r2SCAN meta-GGA predicts that YIrO4 [P21/c] has a net magnetization of 0.00 μB per atom. r2SCAN meta-GGA gives MgIrSb [F-43m] a net magnetization of 0.00 μB per atom. optB86b-vdW predicts that TbGaI [P-3m1] (remark: 4f moments left out) has a net magnetization of 0.00 μB per atom. r2SCAN meta-GGA predicts that La3Ni4P4 [Immm] has a net magnetization of 0.00 μB per atom. r2SCAN meta-GGA gives ordered Hf0.75Ti0.25SnO3 [Pm] a net magnetization of 0.00 μB per atom. r2SCAN+rVV10 predicts that CrSi8As7S8 [P1] (remark: the magnetic order is undecided) has a net magnetization of 0.12 μB per atom. r2SCAN meta-GGA gives Pd3Bi2S2 [C2/m] a net magnetization of 0.00 μB per atom. r2SCAN+rVV10 gives AgAu2InSb2 [Cmcm] a net magnetization of 0.00 μB per atom. r2SCAN meta-GGA gives YMn2GeSi [I4mm] a net magnetization of 0.00 μB per atom. r2SCAN+rVV10 gives WTeO6 [P21/c] a net magnetization of 0.00 μB per atom. r2SCANh gives ordered In0.0625Al1.9375CSe0.5S0.5 [P1] a net magnetization of 0.00 μB per atom. r2SCAN+rVV10 predicts that CuAu-I ordered InGaAs2 [P-4m2] has a net magnetization of 0.00 μB per atom. HSE06 hybrid DFT gives calcium metagermanate (CaGeO3) [C2/c] a net magnetization of 0.00 μB per atom. r2SCAN meta-GGA gives RbCuHfS3 [Cmcm] a net magnetization of 0.00 μB per atom. HSE06 hybrid DFT gives Na3GeTaSi3O12 [Cc] a net magnetization of 0.00 μB per atom. HSE06 hybrid DFT gives strontium metavanadate (SrV2O6) [Pnma] a net magnetization of 0.00 μB per atom. r2SCAN meta-GGA gives SrHf15Ti16Al16 [P-3m1] a net magnetization of 0.00 μB per atom. HSE06+D3 predicts that HgAu2GeTe2Se2 [C2] has a net magnetization of 0.00 μB per atom. HSE06 hybrid DFT gives Hg8Cd7RhO16 [C2/m] a net magnetization of 0.00 μB per atom. r2SCANh gives ordered Cd0.75Zn0.25Te0.0625S0.9375 [R3m] a net magnetization of 0.00 μB per atom. r2SCAN meta-GGA predicts that CrRhAs [P-62m] has a net magnetization of 0.00 μB per atom. HSE06 hybrid DFT predicts that thallium bismuth disulfide (TlBiS2) [P21/c] has a net magnetization of 0.00 μB per atom. r2SCAN meta-GGA gives BaSr2PbF8 [I4/mmm] a net magnetization of 0.00 μB per atom. rev-vdW-DF2 predicts that MoTeSe [P-3m1] has a net magnetization of 0.00 μB per atom. r2SCAN meta-GGA gives Cu72Si23Bi [P-6m2] a net magnetization of 0.00 μB per atom. r2SCAN+rVV10 predicts that HgCd3S4 [P-43m] has a net magnetization of 0.00 μB per atom. r2SCAN meta-GGA predicts that DyTcFe [Imma] (remark: 4f moments left out) has a net magnetization of 0.00 μB per atom. r2SCAN+rVV10 gives AlZr4N3 [P63/mmc] a net magnetization of 0.00 μB per atom. r2SCAN meta-GGA gives GdAuAl2 [Cmcm] a net magnetization of 0.00 μB per atom. r2SCAN meta-GGA predicts that LaInO [P4/nmm] has a net magnetization of 0.00 μB per atom. HSE06 hybrid DFT gives La3BiO6 [R-3] a net magnetization of 0.00 μB per atom. r2SCAN meta-GGA gives Ti3Pt7 [C2/m] a net magnetization of 0.00 μB per atom.